DFT results

NdPS (Pnma), As on S's site, site 4c at 0.48 0.25 0.69, in the growth that favours it most
functional: r2SCAN with HSE06 band edges
E_f(q = +1, E_F = E_VBM): 1.11 eV
E_f(q = 0, E_F = E_VBM): 1.27 eV
E_f(q = -1, E_F = E_VBM): 1.81 eV